{"compound": "CuMgO4V", "space_group": "Cmcm", "method": "r2SCAN shifted to the HSE06 gap", "refractive index at 589 nm (along a)": 2.12, "refractive index at 589 nm (along b)": 2.33, "refractive index at 589 nm (along c)": 2.87}